| compound | system | theory | remark | Co–N(ligand ring) bond length (mean) [Å] | mean Co–O(H2O) bond length [Å] | number of H-bonds donated to outer-shell waters | nHB accepted from outer-shell waters |
|---|---|---|---|---|---|---|---|
| [Co(C₃H₃N₂)(H₂O)₅]²⁺ complex in water | octahedral, quintet, ligand bound by 1 ring N; ligand, in any protonation state: imidazole | B3LYP-D4/C-PCM with 12 explicit outer waters | a ligand is largely a radical, so the oxidation state is only formal | 2.113 | 2.144 | 9 | 3 |
| Co(C₆H₄N₃)(H₂O)₅⁺ (aq) | octahedral, quartet, ligand bound by 1 ring N; ligand, in any protonation state: benzotriazole | B3LYP-D4/C-PCM with 12 explicit outer waters | - | 2.135 | 2.144 | 8 | 6 |